Computed values

## Y2Si2O7 (P21/m), (010) surface, ending in half a plane of Y over 2 O, from the bulk band edges
r²SCAN results
ionization potential: 4.8 eV

## Ba2VO4 (P21/c), (0 1 0) facet, top layer a half-occupied layer of Ba2O2, then Ba
r²SCAN+U results
remark: The ionisation energy lies outside the usual range, so it may be wrong
γ_surf: 0.7 J m-2

## RbGaCr2O8 (C2/m), vacant rubidium site (Va_Rb), in equilibrium with the phases into which the crystal would decompose
r²SCAN with HSE06 band edges results
charge-state +2 formation energy (EF at the VB maximum): 1.43 eV
charge-state +1 formation energy (EF at the VB maximum): 1.70 eV
charge-state 0 formation energy (EF at the VB maximum): 2.54 eV
charge-state -1 formation energy (EF at the VB maximum): 3.64 eV

## CaZnOS (P63mc), substitutional nitrogen impurity at the oxygen site (N_O), in the growth that favours it most
r²SCAN with HSE06 band edges results
defect formation energy at mid-gap: 2.72 eV